DFT results

We ran DFT (PBEsol) on In₂Al₃NP₄ in R3m, #160 and found that its calculated energy gap is 0.00 eV.

We ran DFT (PBE) on TaNbO₅ in C2/m, #12 (C2/m order with 0% unlike pairs) and found that its average volume per atom is 18.4 A^3/atom.

We ran DFT (PBE) on VW₂MoS₈ in P3m1, #156 (at 0.5 GPa) and found that its electronic density of states near the Fermi level (within about 0.4 eV) is 0.153 states/eV per atom, its spin polarization P close to the Fermi level is -21.55 % and its maximum spin magnetic moment on a single atom is 0.844 μ_B.

We ran r2SCAN meta-GGA on LaSiGeNbO₈ in I4̄m2, #119 and found that its calculated energy gap is 2.83 eV.

When 1T-hafnium disulphide in P3̄m1, #164 is calculated with HSE03, the calculated min. direct gap is 2.466 eV.

When Li₄AgF₅ in C2/m, #12 is calculated with PET-MAD-S 1.6+D3(BJ) (machine-learned potential), the B0 is 63 GPa.

When KLaZrRuO₆ in F4̄3m, #216 is calculated with DFT (PBEsol), the average volume per atom is 12.8 A^3/atom.

We ran PET-OMat-S (machine-learned potential) on AlGa2N3 in Imm2 (+0.5% biaxial strain in the (001) plane) and found that its lowest zone-center optical phonon frequency (negative if imaginary) is 174.4 cm⁻¹.